Computed values

Crystal  Space group  System  Method  Remark  Result
ordered PbZr0.4Ti0.6O3  Pmm2, no. 25  p-type transport  r2SCAN + spin-orbit coupling  -  Seebeck coefficient at 900 K (doping 1e+18 per cm³) 632 μV/K; Seebeck coefficient at 900 K (doping 1e+19 per cm³) 434 μV/K; Seebeck coefficient at 900 K (doping 1e+20 per cm³) 242 μV/K; Seebeck coefficient at 900 K (doping 1e+21 per cm³) 103 μV/K
Li4MoO5  P-1, no. 2  p-type transport  r2SCAN + spin-orbit coupling  -  highest power factor over relaxation time (300 K) 17 ×10¹⁰ W/(m K² s); highest power factor over relaxation time (600 K) 20 ×10¹⁰ W/(m K² s); highest power factor over relaxation time (900 K) 21 ×10¹⁰ W/(m K² s)
Ruddlesden-Popper Sr2HfO4  -  p-type transport  HSE06 + spin-orbit coupling  -  Seebeck coefficient at 300 K (doping 1e+18 per cm³) 639 μV/K; Seebeck coefficient at 300 K (doping 1e+19 per cm³) 441 μV/K; Seebeck coefficient at 300 K (doping 1e+20 per cm³) 249 μV/K; Seebeck coefficient at 300 K (doping 1e+21 per cm³) 100 μV/K
TaO(AsO4)  Pnma, no. 62  -  r2SCAN  has imaginary modes  electronic permittivity 3.54; refractive index 1.88; birefringence 0.092; reflectance below the gap 0.093; electronic polarisability 12.1 Å³ per formula unit; highest polar longitudinal frequency 1082 cm-1